Calculations on the Al-H pair (Al on Cu's site and interstitial H) in Cu (Fm-3m) (108-site supercell) with PBEsol on rescaled r2SCAN geometries (remark: not checked against measurements) yield a maximum binding energy among the configurations examined (attraction positive) of 0.000 eV.
Calculations on the Ru_Al-H_i pair in Al (Fm-3m, no. 225) (108-site supercell, pair separation 3.33 Å, 2 common host neighbors, H coordinated by 4 Al) with r²SCAN (remark: not checked against measurements) yield a binding energy Eb (positive values indicate an attractive interaction) of 0.084 eV.
With rev-vdW-DF2 on r2SCAN+rVV10 geometries, we obtain for one Pd atom on a substrate-free 1T-ZrS2 single layer with an isolated S vacancy in the upper atomic plane of S (remark: the same calculation in r2SCAN+rVV10 missed its lab check) an E_ads at the most favorable site, referenced to the isolated atom, positive for binding of 4.24 eV, an ETS − E_free atom for penetration through the sheet of -2.40 eV, an energy of the most strongly bound site measured from the adatom state on the pristine sheet of -0.56 eV and an energy of the penetration transition state referenced to the adatom on the pristine sheet of 1.28 eV.
Calculations on single Ag atom on unsupported graphene with a six-carbon pore, one hexagon in size, whose 6 pore-edge atoms are substituted by O with HSE06+rVV10 on r2SCAN+rVV10 geometries (remark: the same calculation in r2SCAN+rVV10 missed its lab check) yield an E_ads at the most favorable site, referenced to the isolated atom, positive for binding of 0.22 eV, an ETS − E_free atom for penetration through the sheet of -0.01 eV, an energy of the most strongly bound site measured from the adatom state on the pristine sheet of -0.04 eV and an energy of the penetration transition state referenced to the adatom on the pristine sheet of 0.17 eV.
Calculations on an Rh atom adsorbed on free-standing graphene containing a divacancy with 4 O-for-C substitutions around its edge with RPBE on r2SCAN+rVV10 geometries (remark: the same calculation in r2SCAN+rVV10 missed its lab check) yield an E_ads at the most favorable site, referenced to the isolated atom, positive for binding of 1.23 eV, an ETS − E_free atom for penetration through the sheet of -0.08 eV, an energy of the most strongly bound site measured from the adatom state on the pristine sheet of -0.32 eV and an energy of the penetration transition state referenced to the adatom on the pristine sheet of 0.83 eV.
Calculations on one Zn atom on free-standing single-layer 1H-MoS2 with 3 vacant S columns around one ring with HSE06+rVV10 on r2SCAN+rVV10 geometries (remark: the same calculation in r2SCAN+rVV10 missed its lab check) yield an E_ads at the most favorable site, referenced to the isolated atom, positive for binding of 2.19 eV, an ETS − E_free atom for penetration through the sheet of -0.52 eV, an energy of the most strongly bound site measured from the adatom state on the pristine sheet of -1.98 eV and an energy of the penetration transition state referenced to the adatom on the pristine sheet of -0.31 eV.
Calculations on one Cu atom on substrate-free monolayer 1H-WS2 with a W-centred vacancy including three of its first-shell S atoms (cut from the top face) with HSE06+rVV10 on r2SCAN+rVV10 geometries (remark: the same calculation in r2SCAN+rVV10 missed its lab check) yield an E_ads at the most favorable site, referenced to the isolated atom, positive for binding of 3.58 eV, an ETS − E_free atom for penetration through the sheet of -3.49 eV, an energy of the most strongly bound site measured from the adatom state on the pristine sheet of -2.62 eV and an energy of the penetration transition state referenced to the adatom on the pristine sheet of -2.53 eV.
Calculations on one Ag atom on free-standing pristine monolayer 1H-WSe2, at 2% biaxial tension with r2SCAN+rVV10 (remark: this method missed its lab check) yield an E_ads at the most favorable site, referenced to the isolated atom, positive for binding of 0.72 eV, an ETS − E_free atom for penetration through the sheet of 2.52 eV, an energy relative to bulk Ag at its deepest site of 2.44 eV and a relative energy of the pass-through transition state (zero: Ag atom in its bulk) of 5.69 eV.
Calculations on single Re adatom on a free-standing pristine hexagonal SiO2 bilayer with r2SCAN+rVV10 (remark: this method missed its lab check; a second code binds it more weakly) yield an E_ads at the most favorable site, referenced to the isolated atom, positive for binding of 0.16 eV and an ETS − E_free atom for penetration through the sheet of 1.02 eV.
Calculations on one Co atom on a substrate-free 1T-SnS2 single layer with an isolated S vacancy in the upper atomic plane of S with RPBE on r2SCAN+rVV10 geometries (remark: the same calculation in r2SCAN+rVV10 missed its lab check) yield an E_ads at the most favorable site, referenced to the isolated atom, positive for binding of 4.36 eV, an ETS − E_free atom for penetration through the sheet of -1.91 eV, an energy of the most strongly bound site measured from the adatom state on the pristine sheet of -0.72 eV and an energy of the penetration transition state referenced to the adatom on the pristine sheet of 1.73 eV.
With rev-vdW-DF2 on r2SCAN+rVV10 geometries, we obtain for one Mo atom on free-standing pristine monolayer 1T-PtSe2 (remark: the same calculation in r2SCAN+rVV10 missed its lab check; may not be converged) an E_ads at the most favorable site, referenced to the isolated atom, positive for binding of 4.54 eV and an ETS − E_free atom for penetration through the sheet of -1.93 eV.
Calculations on one Mo atom on free-standing monolayer 1H-MoSe2 with two neighbouring empty Se columns with HSE06+rVV10 on r2SCAN+rVV10 geometries (remark: the same calculation in r2SCAN+rVV10 missed its lab check) yield an E_ads at the most favorable site, referenced to the isolated atom, positive for binding of 4.81 eV, an ETS − E_free atom for penetration through the sheet of -3.75 eV, an energy of the most strongly bound site measured from the adatom state on the pristine sheet of -3.79 eV and an energy of the penetration transition state referenced to the adatom on the pristine sheet of -2.74 eV.
With HSE06+rVV10 on r2SCAN+rVV10 geometries, we obtain for one Sc atom on a substrate-free 1T-ZrS2 single layer with an isolated S vacancy in the upper atomic plane of S (remark: the same calculation in r2SCAN+rVV10 missed its lab check) an E_ads at the most favorable site, referenced to the isolated atom, positive for binding of 4.65 eV and an energy of the most strongly bound site measured from the adatom state on the pristine sheet of -0.30 eV.
Calculations on single Sn atom on free-standing ML h-BN with an B-rich 5-7 tilt grain boundary (B-B bonds, misorientation 21.8°) with RPBE on r2SCAN+rVV10 geometries (remark: the same calculation in r2SCAN+rVV10 missed its lab check) yield an E_ads at the most favorable site, referenced to the isolated atom, positive for binding of 0.38 eV, an ETS − E_free atom for penetration through the sheet of 5.02 eV, an energy of the most strongly bound site measured from the adatom state on the pristine sheet of -0.34 eV and an energy of the penetration transition state referenced to the adatom on the pristine sheet of 5.06 eV.